crystal	case	functional	remark	result
the reaction SiCl2I2* → SiCl2I* + I* on Co/Si-terminated CoSi2(110)	-	harmonic transition-state theory on rev-vdW-DF2	this method missed its lab check on barriers	decadic logarithm of the forward rate coefficient in s⁻¹ at 200 °C 10.6; decadic logarithm of the forward rate coefficient in s⁻¹ at 300 °C 11.1; decadic logarithm of the forward rate coefficient in s⁻¹ at 400 °C 11.4; 300 °C reverse rate constant per site at unit coverages, log10(k/s⁻¹) -2.3; log10 of the reaction probability per gas-surface collision at 300 °C 0.0
amorphous In-Ga-Zn oxide (In:Ga:Zn = 4:1:1)	O atom (bonded to 3 In; 2.81 Å from the defect) at an O vacancy holding one H (charge -1; as H on metal; the missing O was bonded to 3 In; nearest metals In at 2.0 Å, In at 2.1 Å, In at 2.3 Å, In at 3.1 Å and In at 3.3 Å)	r²SCAN	not checked against measurements; a learned potential made the glass; metals trap two of the electrons, and in HSE06 such forms are almost never as stable as charge +1; includes a lasting rearrangement of the glass; without the cell's charged background, about 0.2 eV higher per unit of positive charge; with the core hole its sign may differ	initial-state O 1s core-level shift (CLS) from the mean O binding energy in the defect-free film -0.41 eV; initial-state O 1s core-level binding energy shift relative to the same atom in the defect-free structure -0.22 eV
bare W(110)	ordered monolayer of the carboxylic acid C12H24O2 (R-COOH → RCOO* + ½ H2, R = undecyl), 4.04 molecules per nm², 2 per cell	rev-vdW-DF2	this kind of calculation missed its lab check; such changes were mostly too negative; a carboxylate has bent over, and binds through its carbon too	coating-induced work function change -1.54 eV
Mg on Ti's site in amorphous Ti47N33O20	mean over sites	PBEsol on r²SCAN geometries	not checked against measurements; a learned potential made the glass; sites were chosen for an easy hop of the host's atom	vacancy binding energy, Eb, with a neighbouring Ti vacancy (positive if attractive) 0.12 eV; vacancy-hop activation energy relative to Ti self-diffusion (migration barrier difference minus binding energy) -0.78 eV